Calculated properties

bond scission of adsorbed PFO that gives PO* and F* on ruthenium (0001) by r²SCAN+rVV10//rev-vdW-DF2 (remark: the same calculation in rev-vdW-DF2 missed its lab check) -> activation barrier relative to the adsorbed reactant 0.97 eV